DFT results

With HISS, we obtain for near-interfacial V_O defect with one N atom added, a-Al<sub>2</sub>O<sub>3</sub> on a-InGaZnO<sub>4</sub> (z = 1.5 Å into amorphous InGaZnO<sub>4</sub>, with z = 0 at interface 1) (remark: one site in one model; a nearby site is lower; a lower state of another sort isn't counted; a lower structure may be missing; the passivant doesn't stay bonded at the defect; includes a wider rearrangement of the stack; its depth differs with its charge; not checked against measurements) an E<sub>bind</sub> of N (isolated-atom reference, positive = stable against loss of the atom), E<sub>F</sub> at the amorphous InGaZnO<sub>4</sub> VBM of 9.68 eV and an E<sub>b</sub>(N) at E<sub>F</sub> = midgap of a-InGaZnO<sub>4</sub> (vs. free N atom, E<sub>b</sub> > 0 means bound) of 4.35 eV.